Computed values

Within RPBE + transition-state theory with a kT/h prefactor, V_O near an interface of HfO₂/SiO₂/Si(001) (0.3 Å into the Si from interface 1, the upper (001) face of Si against SiO2, total charge 0, reaction: among the atoms of Si-Si + HCl, a step that breaks Si-Si, Hf-Cl and O-H and forms Si-H, Si-Cl and Si-H) (remark: one path at one site in one model; a more direct path may be much lower; an end point may not be fully relaxed; more than one step, with one saddle converged; not checked against measurements) is found to have a base-10 logarithm of the zero-point-corrected forward rate in s⁻¹ at 125 °C of -7.7 and a base-10 logarithm of the zero-point-corrected forward rate in s⁻¹ at 400 °C of 1.0. a •N≡Si2Ga center near the Si₃N₄ interface with polar GaN surfaces (1.1 Å into the amorphous Si3N4 from interface 1, the Ga face, (0001), of GaN against Si3N4, total charge 0, reaction: N• + H2 → N-H + H) was studied in LC-ωPBE + transition-state theory with a kT/h prefactor (remark: one path at one site in one model; the released atom ends up bonded, not free; an end point may not be fully relaxed; more than one step, with one saddle converged; not checked against measurements), where its base-10 logarithm of the zero-point-corrected forward rate in s⁻¹ at 125 °C equals 10.9 and its base-10 logarithm of the zero-point-corrected forward rate in s⁻¹ at 400 °C equals 12.0.